When MnFe3Ni4 intermetallic (I4/mmm, #139) is calculated with PBE, the unit-cell parameter a is 5.084 Å, the lattice constant c is 7.109 Å, the D_calc is 8.265 g/cc, the ⟨d_NN⟩ is 2.528 Å, the distance from manganese to the closest atom in its first coordination shell is 2.528 Å and the longest Mn bond length in the first coordination shell is 2.542 Å. We ran PBE+D3 on AsGa3Sb2 (I-4m2, #119) (remark: doubtful) and found that its G_VRH is 31.02 GPa, its Young's modulus (Voigt–Reuss–Hill average) is 77.91 GPa, its elastic stiffness coefficient c11 is 97.48 GPa, its elastic stiffness coefficient c12 is 23.52 GPa, its elastic stiffness coefficient c13 is 38.25 GPa and its elastic stiffness coefficient c33 is 83.39 GPa. When Se (C2/m) (at 3 GPa) is calculated with r2SCAN (remark: doubtful: the k-mesh, or the interpolation on it, may be too coarse), the DOS near E_F (about ±0.2 eV) is 0.089 states/eV per atom. We ran B3LYP on NbS4Sb (I-4, #82) and found that its calculated lowest direct band-gap energy E_dir is 1.433 eV. We ran PBEsol on ZnSiO3 (R32) (+3% uniaxial strain along [11-20]) and found that its direction-averaged hole mass m_h (harmonic mean) is 1.232 m_0, its strain energy is 4.770 meV/atom and its uniaxial stress (tension positive) is 5.919 GPa. When CaMgMn intermetallic (Pnma, #62) is calculated with PBE, the unit-cell parameter a is 7.442 Å, the cell parameter along the b axis is 4.637 Å and the lattice constant c is 8.814 Å. We ran SevenNet-0 (machine-learned potential) on cooperite (PtS) (-2% biaxial strain in the (001) plane) (remark: without LO-TO splitting) and found that its highest Γ-point phonon frequency is 376 1/cm. When Pd2CuAl intermetallic (P-6m2, #187) (at 4 GPa) is calculated with r2SCAN, the volume is 13.8 A^3/atom. We ran r2SCAN on barium germanide (BaGe) (Cmcm, #63) (remark: doubtful) and found that its average Fermi velocity is 3.740 10⁵ m/s. We ran MACE-MPA-0 (machine-learned potential) on ordered Hf0.5Zr0.5SiO4 (C222, #21) and found that its volume is 11.6 A^3/atom. We ran EAM (force field) on Fe4Pt3Pd intermetallic (Cmmm, #65) (+1% biaxial strain in the (010) plane) and found that its volume is 13.0 A^3/atom. When AgAl intermetallic (P-6m2, #187) (+0.8% biaxial strain in the (0001) plane) is calculated with PBE, the lowest optical phonon frequency at Γ (imaginary shown as negative) is 124.7 1/cm.